We ran DFT-r2SCAN on an In atom (bonded to 6 O; 3.89 Å from the defect) at an O vacancy holding one H (charge +1; as H on metal; the missing O was bonded to 2 In and 2 Zn; nearest metals Zn at 1.9 Å, In at 2.0 Å, In at 2.4 Å, Zn at 2.5 Å and Zn at 3.8 Å) in amorphous-phase InGaZnO4 (remark: such values missed their lab check, which had only other elements; a learned potential made the glass) and found that its indium-115 quadrupolar coupling C_Q is 281 MHz and its asymmetry parameter η of the electric field gradient tensor is 0.34.
When an In atom (with a share of the trapped electrons; neighbours O at 2.18, 2.23, 2.23, 2.24 and 2.41 Å; nearest metal Zn at 2.85 Å; 4.45 Å from the defect) at interstitial H (charge -1; as a hydroxyl; nearest metals Zn at 2.6 Å, In at 2.6 Å, In at 2.7 Å, Ga at 2.8 Å and Ga at 3.1 Å) in amorphous In-Ga-Zn oxide (In:Ga:Zn = 4:2:3) is calculated with DFT-r2SCAN (remark: such values missed their lab check, which had only other elements; a learned potential made the glass; it may ionize in a larger cell; metals trap two of the electrons, and in HSE06 such forms are almost never as stable as charge +1), the indium-115 quadrupolar coupling C_Q is -128 MHz and the asymmetry parameter η of the electric field gradient tensor is 0.67.